Simulation summary

formula, symmetry, theory, directional harmonic mean hole mass ⟨1/mh*⟩⁻¹ [m_0]
BeZnTeSe, Cc, PBEsol+D3, 0.271